Computed values

amorphous InGaZnO4 of low density (5.53 g/cm³), O atom (bonded to 2 In and 1 Zn; 3.50 Å from the defect) at an O vacancy (charge 0; the missing O was bonded to 2 In and 1 Ga; nearest metals Ga at 1.2 Å, In at 1.8 Å, In at 2.6 Å, Ga at 3.3 Å and Zn at 3.6 Å) by HSE06 on r2SCAN geometries (remark: such values missed their lab check; a learned potential made the glass) -> ¹⁷O NMR quadrupolar coupling parameter C_Q 4.28 MHz